Computed values

HSE06 on r²SCAN geometries predicts that an O atom (bonded to 3 In and 1 Ga; 3.86 Å from the defect) at an O vacancy (charge 0; the missing O was bonded to 2 In and 1 Ga; nearest metals In at 1.5 Å, In at 1.8 Å, Ga at 1.9 Å, Ga at 3.5 Å and In at 3.6 Å) in amorphous InGaO_x (In/Ga = 2/1) (remark: such values missed their lab check; a learned potential made the glass) has a ¹⁷O quadrupole coupling constant (C_Q) of 3.09 MHz.
ωB97X-D3(BJ) gives the transition state of the gas-phase ligand exchange MoOCl4 + SiH2I2 → MoOCl3I + SiH2ClI (singlet path) a length of the forming Si–Cl bond of 2.27 angstrom and a Mayer bond order between the bond-forming Si and Cl atoms of 0.75.
r²SCAN on r²SCAN+rVV10 geometries gives a Mo atom (bonded to 2 O and 2 Cl, and to 2 Al of the surface) of intact adsorbed MoO2Cl2 on pristine aluminum (111) substrate (areal coverage of 0.91 per square nanometer) (remark: partly dissociated, with a bond stretched by over 18%; at best metastable, as a reacted form is lower) an atoms-in-molecules (AIM) charge on Mo in the ground state of 0.60 e, a Bader charge on core-ionised Mo, counting the hole's positive charge of 0.34 e and a Bader electron gain ΔN of the adsorbate in response to core ionization (overestimates the transferred charge) of 1.06.
a collision-limit estimate on r²SCAN-D4//PBE0-D3(BJ) predicts that the gas-phase reaction Zn(NCO)2 → Zn(NCO) + NCO (remark: not checked against measurements) has a log10 of an upper bound on the high-pressure rate constant in s⁻¹ at 200 °C of -27.0, a log10 of an upper bound on the high-pressure rate constant in s⁻¹ at 300 °C of -19.1 and a log10 of an upper bound on the high-pressure rate constant in s⁻¹ at 400 °C of -13.5.